crystal  case  method  remark  net charge on the Kr atom by Bader partitioning [e]  largest atomic displacement u_max (glass atoms only) [Å]  glass strain energy [eV]
SnO2 glass  one Kr atom, at one cell's bottleneck, in a ring of 5 Sn and 5 O atoms, centred 1.64 Å from the nearest atom of the undisturbed glass, closest contact Kr to O 2.59 Å, at the transition state  r²SCAN+rVV10  a learned potential made the glass; bonds of the glass change  0.02  0.97  2.10